{"formula": "4H-SiC", "sg": "P6_3mc", "case": "pair made of a native carbon interstitial and a native carbon interstitial, 4H polytype, charge state +1, point group Cs", "xc": "RPBE at r2SCAN's lattice", "shortest C–C bond length at the defect [Å]": 1.338}